Simulation summary

Within PET-MAD-S 1.6 (machine-learned potential), AuPt (space group P4/nmm) is found to have a formation energy of 0.02 eV per atom.
AgGaSO5 (space group C2/c) was studied in PBEsol, where its formation energy equals -1.27 eV per atom.
Cd2HgBeS4 (space group Pmm2) was studied in PBEsol, where its formation energy equals -0.60 eV per atom.
Within r²SCAN+D3(BJ), O₆Ta₂Zn (space group Imm2) (remark: doubtful: it includes the strain energy of another functional's geometry) is found to have a formation energy of -2.75 eV per atom.
Within rVV10, Ge₃Hg₄SiTe₄ (space group P3m1) is found to have a formation energy of 0.01 eV per atom.
Within r²SCAN+D3(BJ), As₃PS₆ (space group P2₁) is found to have a formation energy of -0.24 eV per atom.
HfNiRh₂ (space group P4/mmm) was studied in r²SCAN+rVV10, where its formation energy equals -0.69 eV per atom.
Al₂LaSi₂ (space group P-3m1) was studied in PET-MAD-S 1.6 (machine-learned potential), where its formation energy equals -0.47 eV per atom.
Within BLYP, Au₅Y (space group F-43m) is found to have a formation energy of -0.48 eV per atom.
InLaTe (space group P4/nmm) was studied in PBEsol+D3(BJ) (remark: doubtful: it includes the strain energy of another functional's geometry), where its formation energy equals -0.96 eV per atom.
SSeZr (space group P2₁/m) was studied in r²SCAN+D3(BJ), where its formation energy equals -1.72 eV per atom.
ordered Pt₂Ge₀.₅Si₀.₅ (space group P4/mmm) was studied in MACE-MPA-0 (machine-learned potential), where its formation energy equals -0.56 eV per atom.
Ba₂CrO₅SSb (space group I4mm) was studied in WC (remark: doubtful: it includes the strain energy of another functional's geometry), where its formation energy equals -1.95 eV per atom.
Within BLYP, Ba₃BeN₂O (space group P4/mmm) is found to have a formation energy of -1.37 eV per atom.
AuCr₂Ir₅ (space group I4/mmm) was studied in MACE-MPA-0 (machine-learned potential), where its formation energy equals -0.01 eV per atom.
Within PBEsol, Fe₂NScW (space group P4/mmm) is found to have a formation energy of -0.21 eV per atom.
AlGa₅Sb₆ (space group P3m1) was studied in HSE06 (remark: doubtful: it includes the strain energy of another functional's geometry), where its formation energy equals -0.25 eV per atom.
KSe₄TaTl₂ (space group I-42m) was studied in PET-OMAD-S (machine-learned potential), where its formation energy equals -0.71 eV per atom.
YPd3Ga4 (space group P4/mmm) was studied in LDA (remark: doubtful: it includes the strain energy of another functional's geometry), where its formation energy equals -0.65 eV per atom.
Cd₃Pt₂Sr (space group P6/mmm) was studied in mBEEF, where its formation energy equals -0.47 eV per atom.
Within HSE06, Ge₂Si (space group I4/mcm) is found to have a formation energy of 0.55 eV per atom.
C₂MoV (space group R3m) was studied in PBEsol, where its formation energy equals -0.35 eV per atom.
Ir₂NbRu₄Ta (space group I4/mmm) was studied in r²SCAN, where its formation energy equals -0.39 eV per atom.
Within LDA, MgSe₃Zn₂ (space group P3m1) is found to have a formation energy of -0.83 eV per atom.
In experiments on Ag0.5Au0.5 (alloy, Fm-3m), the formation enthalpy is -0.95 kcal/mol, or -0.0412 eV/atom (solid solution). Within PET-MAD-S 1.6 (machine-learned potential), AuAg (space group Pmma) is found to have a formation energy of -0.04 eV per atom.
Mg₄Se₅Sn (space group Immm) was studied in optB88-vdW, where its formation energy equals -1.20 eV per atom.
CTaTi₃ (space group Pm-3m) was studied in MS2 (remark: doubtful: it includes the strain energy of another functional's geometry), where its formation energy equals -0.26 eV per atom.
Within LAK, BaF₃Fr (space group R3c) (remark: doubtful: it includes the strain energy of another functional's geometry) is found to have a formation energy of -3.64 eV per atom.
Within r²SCAN, AuSiSn₂Sr (space group I4mm) is found to have a formation energy of -0.41 eV per atom.
O₄RhScZn (space group Imma) was studied in r²SCAN+D3(BJ), where its formation energy equals -2.20 eV per atom.
AlPdSi₂Sr (space group I-4m2) was studied in LDA, where its formation energy equals -0.66 eV per atom.
Within PBEsol, CoHfNiZr (space group Amm2) is found to have a formation energy of -0.45 eV per atom.